Simulation summary

compound; symmetry; system; functional; remark; result
Y₄PdS₂; Cmcm, No. 63; V_{Pd} (q = 0), 28 atoms/cell; HISS; -; average DOS within approximately ±0.4 eV of the Fermi level 0.534 states/eV per atom
Nb₂Cr₃Fe; R3̄m, No. 166; -; HSE; -; "average DOS within approximately ±0.4 eV of the Fermi level 0.382 states/eV per atom; electron spin polarization in an energy window around E_F 17.25 %; largest single-site spin moment (m_max) 3.059 μB"
CaLaCo₄; F4̄3m, No. 216; -; r²SCAN; -; "average DOS within approximately ±0.4 eV of the Fermi level 0.994 states/eV per atom; electron spin polarization in an energy window around E_F -69.03 %; largest single-site spin moment (m_max) 1.573 μB"
SnTe₂; P3̄m1, No. 164; -; MS2; -; average DOS within approximately ±0.4 eV of the Fermi level 0.537 states/eV per atom
Fe₃Co₂Ni₇; Pm, No. 6; Ag_{Ni} (site 3 of 4), substitution level 1/14; HSE; -; "average DOS within approximately ±0.4 eV of the Fermi level 0.222 states/eV per atom; electron spin polarization in an energy window around E_F -13.26 %; net spin magnetic moment per cell 36.19 μB; largest single-site spin moment (m_max) 3.402 μB"
MgIrP; P2₁/c, No. 14; Rh_{Ir}, substitution level 1/8; HSE; -; average DOS within approximately ±0.4 eV of the Fermi level 0.133 states/eV per atom
Mn₃AuN; Pm3̄m, No. 221; V_{N} (q = 0), 35 atoms/cell; r2SCAN+rVV10; not the ground state; "average DOS within approximately ±0.4 eV of the Fermi level 0.308 states/eV per atom; electron spin polarization in an energy window around E_F -16.70 %; net spin magnetic moment per cell 77.89 μB; largest single-site spin moment (m_max) 3.689 μB"
Sr₄Mg₃Al; P4/mmm, No. 123; Alᵢ (q = 0), 32 atoms/cell; HSEsol; -; average DOS within approximately ±0.4 eV of the Fermi level 0.627 states/eV per atom